First-principles data

1. BaAu3Ga2 (space group P6/mmm): r2SCAN+SOC density of states N(E) averaged over approximately E_F ± 0.4 eV 0.415 states/eV per atom
2. rhombohedral SrCaNiZn (space group R3m), (11-20) surface, 6.3 Å film: HSE06 density of states N(E) averaged over approximately E_F ± 0.2 eV 0.580 states/eV per atom
3. tetragonal ordered In0.5Ga0.25Al0.25Te (space group I-42m), Cd_In defect, 1 in 8: r2SCAN+rVV10 (remark: doubtful: the cell's symmetry or starting geometry may have kept it from a lower structure) energy of substitution 0.7 eV
4. tetragonal Ag2HgGeTe4 (space group I-4), V_Ag^0 defect (site 2 of 2), 32-atom cell, from the pure elements: optB88-vdW (remark: doubtful: it includes the strain energy of another functional's geometry) formation energy E_f 0.3 eV
5. rhombohedral Bi2AsS (space group R-3m), (11-20) surface, 6.0 Å film: PET-OMat-S (machine-learned potential) surface energy 0.5 J/m^2
6. trigonal Ti2TaMo3 (space group P3m1): PBEsol density of states N(E) averaged over approximately E_F ± 0.2 eV 1.008 states/eV per atom, G_H 66.97 GPa, E_Hill 181.4 GPa, second-order elastic constant C11 287.8 GPa, second-order elastic constant C12 164.9 GPa, second-order elastic constant C13 163.1 GPa
7. orthorhombic SrSnS3 (space group Cmcm), S_i^0 defect, 30-atom cell, from the pure elements: r2SCAN formation energy E_f 1.5 eV
8. trigonal HfNbPtS6 (space group P3m1), Pt_S^0 defect (site 6 of 6), 36-atom cell, from the pure elements: SevenNet-0 (machine-learned potential) (remark: doubtful: it includes the strain energy of another functional's geometry) formation energy E_f 1.7 eV
9. tetragonal ordered W1.5Mo1.5Pt (space group P4mm), Pd_Pt defect (next to 4 Mo and 8 W), 1 in 8: PBEsol density of states N(E) averaged over approximately E_F ± 0.4 eV 0.809 states/eV per atom
10. tetragonal RuAl5 (space group I4/mcm): HSE06 density of states N(E) averaged over approximately E_F ± 0.4 eV 0.359 states/eV per atom, G_H 34.45 GPa, E_Hill 93.81 GPa, second-order elastic constant C11 179.5 GPa, second-order elastic constant C12 69.56 GPa, second-order elastic constant C13 63.71 GPa
11. monoclinic BaSrBiCl (space group Cm): HISS volume 39 Å^3/atom
12. rhombohedral CaNiO3 (space group R-3c), (11-20) surface, 8.0 Å film: r2SCAN density of states N(E) averaged over approximately E_F ± 0.2 eV 0.490 states/eV per atom